Simulation summary

Crystal & Symmetry & Method & Remark & ΔH_f [eV per atom] \\
\hline
ZrTiS4 & P3m1, #156 & GGA-PBE & doubtful: it includes the strain energy of another functional's geometry & -1.43 \\
Mg2SnGeO6 & R3, #146 & r²SCAN & doubtful: it includes the strain energy of another functional's geometry & -2.35 \\
PtCu & P3m1, #156 & revPBE & doubtful: it includes the strain energy of another functional's geometry & -0.10 \\
Al6PAs3Sb2 & Pmm2, #25 & DFT-LDA & - & -0.34 \\